Calculated properties

MgInNb6 (Pm-3), 1 + 1 superlattice | DFT-PBEsol | formation energy from the elements: 0.13 eV per atom
Mg2AuAgZn2 (P-6m2) | MACE-MPA-0 (machine-learned potential) | formation energy from the elements: -0.26 eV per atom
PtPdGe2 (Pmn21) | r²SCAN+rVV10 (remark: doubtful: it includes the strain energy of another functional's geometry) | formation energy from the elements: -0.48 eV per atom
Pd2Cu2InSnBi2 (P3m1), 2 + 2 superlattice | DFT-PBEsol | formation energy from the elements: -0.19 eV per atom
CdMgGe2As4 (I-4, No. 82), SL with (m, n) = (1, 1) | MACE-MPA-0 (machine-learned potential) | formation energy from the elements: -0.18 eV per atom
NbSSe, sheet | rSCAN (remark: doubtful: it includes the strain energy of another functional's geometry) | formation energy from the elements: -1.10 eV per atom
AlBNP (P3m1) | DFT-PBE | formation energy from the elements: -0.74 eV per atom
NiNbHf2Si4 (Pm, No. 6) | DFT-PBE | formation energy from the elements: -0.54 eV per atom
MnFe2Ni (Pmmm) | vdW-DF-cx | formation energy from the elements: 0.10 eV per atom
InAlCu2O4 (P3m1, No. 156), SL with (m, n) = (1, 1) | DFT-PBE | formation energy from the elements: -1.24 eV per atom
KLaBi (Imm2) | MACE-MPA-0 (machine-learned potential) | formation energy from the elements: -0.41 eV per atom
chalcopyrite AgInSe2 (I-42d) | DFT (LDA) (remark: doubtful: it includes the strain energy of another functional's geometry) | formation energy from the elements: -0.32 eV per atom; vs observed: formation enthalpy -241.8 kJ/mol, or -0.6265 eV/atom